First-principles data

| formula | case | method | remark | result |
|---|---|---|---|---|
| F-43m AlP host with beryllium incorporated at 1.56% of the aluminum lattice positions (3.8×10²⁰ cm⁻³) | neutral dopants in a periodic supercell, undoped r2SCAN lattice parameters | DFT (r2SCAN) | not checked against measurements | spin–orbit coupling (SOC) contribution to the depth of E$_{F}$ below the valence band top for the pure host with rigid bands at the same hole density 0.019 eV |
| GaP (F-43m) with Ge on 6.25% of the P sites (1.5×10²¹ cm⁻³) | periodic array of neutral dopants, at the undoped r2SCAN lattice | DFT (r2SCAN) | not checked against measurements | spin–orbit coupling (SOC) contribution to the depth of E$_{F}$ below the valence band top for the pure host with rigid bands at the same hole density 0.027 eV |
| F-43m BAs host with tellurium incorporated at 1.56% of the arsenic lattice positions (5.7×10²⁰ cm⁻³) | neutral dopants in a periodic supercell, undoped r2SCAN lattice parameters | DFT (r2SCAN) | not checked against measurements | change in Fermi level penetration into the conduction band caused by the spin–orbit interaction (undoped host, rigid-band model, matched electron concentration) -0.001 eV |